Calculated properties

Fr$_{2}$K$_{2}$OI$_{2}$ (I4/mmm) / r2SCAN+rVV10 / ab-plane effective electron mass: 0.32 m0 / electron mass parallel to the c-axis: 0.34 m0
CaYAl3O7 (P21) / DFT-r2SCAN / conduction-band effective mass at 12° from the c axis: 0.49 m0 / electron effective mass along b: 0.50 m0 / electron effective mass at 12° from the normal to the bc plane: 0.56 m0
SnO (Pmn2$_{1}$) / r2SCAN+rVV10 / electron m* (∥ a): 0.19 m0 / electron effective mass along b: 0.51 m0 / electron mass parallel to the c-axis: 0.84 m0
Sr2Ag2TeSF2 (P4mm) / DFT-r2SCAN / ab-plane effective electron mass: 0.33 m0 / electron mass parallel to the c-axis: 0.42 m0
Rb$_{3}$KTl$_{2}$F$_{6}$ (C2/m) / DFT-r2SCAN / electron effective mass at 4° from c*: 0.48 m0 / m$_{e}$* at 4° from a: 0.71 m0 / electron effective mass along b: 0.72 m0
RbDyCdBr$_{6}$ (P$\bar{3}$1c) / r2SCAN+rVV10 / ab-plane effective electron mass: 0.63 m0 / electron mass parallel to the c-axis: 5.0 m0
C$_{6}$H$_{4}$CsNO$_{3}$ (P2$_{1}$/c) / r2SCAN+rVV10 / m$_{e}$* at 10° from a: 4.5 m0 / electron effective mass at 10° from c*: 7.0 m0 / electron effective mass along b: 9.2 m0
Rb2Sn2O3 (R-3m) / DFT-r2SCAN / ab-plane effective electron mass: 0.42 m0 / electron mass parallel to the c-axis: 0.62 m0
KCrZrS$_{4}$ (Pm) / DFT-r2SCAN / electron effective mass along b: 0.31 m0 / effective electron mass m*$_{e}$ (∥ [10$\bar{1}$]): 11 m0 / effective electron mass at 14° to the [101] direction: 18 m0
monoclinic NiSbBO5 (C2/c) / r2SCAN+U / m$_{e}$* at 3° from a: 7.6 m0
CsAsF$_{6}$ (R$\bar{3}$) / DFT-r2SCAN / ab-plane effective electron mass: 0.87 m0 / electron mass parallel to the c-axis: 1.1 m0
NH$_{4}$(HF)$_{3}$F (R3c) / r2SCAN+rVV10 / ab-plane effective electron mass: 0.58 m0 / electron mass parallel to the c-axis: 0.60 m0
Ag$_{2}$Cu$_{2}$O$_{3}$ (I4$_{1}$/amd) / DFT-r2SCAN / ab-plane effective electron mass: 2.0 m0 / electron mass parallel to the c-axis: 3.1 m0
GaTeCl (Pnnm) / r2SCAN+rVV10 / electron mass parallel to the c-axis: 0.20 m0 / electron m* (∥ a): 0.86 m0 / electron effective mass along b: 3.7 m0
RbCeZnSe3 (Cmcm) / r2SCAN+rVV10 / electron mass parallel to the c-axis: 7.4 m0 / electron m* (∥ a): 9.4 m0
NaV4O8 (Cm) / r2SCAN+U / electron effective mass along b: 3.9 m0 / electron effective mass at 14° from c*: 8.9 m0 / m$_{e}$* at 14° from a: 24 m0